According to PBE+D3(BJ), the wurtzite BP(11-20) surface (slab thickness = 7.9 Å) has a valence band maximum below the vacuum level of 5.6 eV.

According to r²SCAN+D3(BJ), the ordered AlP0.5As0.25Sb0.25(11-20) surface (space group R3m) (slab thickness = 4.1 Å) has a valence band maximum below the vacuum level of 5.9 eV.

According to PBEsol, a neutral S vacancy (V_S) in a sheet of ordered GaSe0.75S0.25 (32-atom supercell) (remark: doubtful) has a valence band maximum below the vacuum level of 5.7 eV.

At the PBE level, the ordered In0.6Al0.4P(11-20) surface (space group R3m) (slab thickness = 8.2 Å) shows a valence band maximum below the vacuum level of 5.5 eV.

According to rev-vdW-DF2, a free-standing 2D crystal of ordered W0.5Mo0.5O3 (space group Pm) (1L) (remark: doubtful) has a valence band maximum below the vacuum level of 8.4 eV.

According to PBE+D3(BJ), a free-standing 2D crystal of ordered MoS1.5Se0.5 (space group Cm) (2L) (remark: doubtful) has a valence band maximum below the vacuum level of 5.7 eV.

At the PBEsol level, a (001)-oriented slab of ZrSiO4 (approximately 13 Å thick) shows a valence band maximum below the vacuum level of 7.4 eV.

At the PBEsol level, the WZ AlAs(10-10) surface (slab thickness = 10.4 Å) shows a valence band maximum below the vacuum level of 5.4 eV. Measurements on AlAs (F-43m) find an ionisation energy of 6 eV.

According to PBE+D3(BJ), the Ga2AlAs2Sb(100) surface (space group I-4m2) (slab thickness = 6.3 Å) has a valence band maximum below the vacuum level of 4.8 eV.

According to LDA, a free-standing 2D crystal of ordered In0.5Ga0.5S0.5Se0.5 (space group R3m) (1L) (remark: doubtful) has a valence band maximum below the vacuum level of 6.5 eV.

At the HSE06@PBE level, a free-standing 2D crystal of monoclinic InSe (2L) shows a valence band maximum below the vacuum level of 5.8 eV.

At the PBEsol level, the NaCl-type RbH(110) surface (slab thickness = 12.6 Å) shows a valence band maximum below the vacuum level of 3.2 eV.